{"formula": "Zr3C2O2", "sg": "R-3m, rhombohedral", "xc": "r2SCAN", "ρ_calc [g/cm^3]": 6.32, "decomposition energy (negative if stable) [meV atom⁻¹]": 123, "cohesive energy [eV per atom]": 7.48, "density of states at the Fermi energy [per eV per atom]": 0.05}